HSE06 predicts that the (10-10) surface of Ni3Au2CuSn6 (P-31m) (18.3 Å film) has a WF of 4.6 eV.
HSE06 predicts that ScHfN2 (P4/mmm, #123) has a calculated band gap of 0.0 eV.
HSE06 gives the (100) surface of Ca3Mg2Al7 (C2/m) (9.2 Å film) a calculated band gap of 0.0 eV.
r2SCAN predicts that Ge2Sb2SeTe4 (Cm, #8) has a length of lattice vector a of 13.46 Å, a unit-cell edge length b of 5.995 Å, a c-axis lattice parameter of 9.465 Å, a density ρ of 5.878 g/cm3, an average nearest-neighbor distance of 2.762 Å and a ∠(a, c) of the conventional cell of 133.6 °.
HISS gives the (110) surface of ScHfRhCo (F-43m) (11.2 Å film) a WF of 4.2 eV.
r2SCAN gives Y3AsSb2 (Fmmm, #69) a calculated band gap of 0.0 eV.
r2SCAN predicts that the neutral point defect V_Rh (next to 2 Pd, 8 Rh and 2 Ru) in RuRh6Pd (P4/mmm, #123) (periodic cell with 32 atoms) has a mean outward relaxation of the nearest neighbours around the defect of -0.029 Å and a maximum change in position of a host atom of 0.081 Å.
r2SCAN gives the point defect Bi_Cd in Cu2CdGeS2Te2 (C2, #5) (substitution level 1/4) a length of lattice vector a of 12.44 Å, a unit-cell edge length b of 5.801 Å, a c-axis lattice parameter of 5.952 Å, an avg. dopant–NN distance (4 neighbors) of 2.884 Å and a relative change in volume per atom of 1.566 %.
rev-vdW-DF2 predicts that the point defect Si_Sn (site 1 of 2) in stannic sulfide (R-3m, #166) (substitution level 1/12) has a substitution energy of -0.1 eV.
PET-OMat-S (machine-learned potential) gives the point defect Na_Ca in Ca3AuSn3Ge2 (P31m, #157) (substitution level 1/9) a substitution energy of 1.1 eV.
r2SCAN+rVV10 predicts that the Sc2Ni6Si(001) surface (C2/m, #12) (slab thickness = 10.7 Å) has a WF of 4.7 eV.
HSE06 gives BaCaTe4 (P4/nbm, #125) a calculated band gap of 0.9 eV.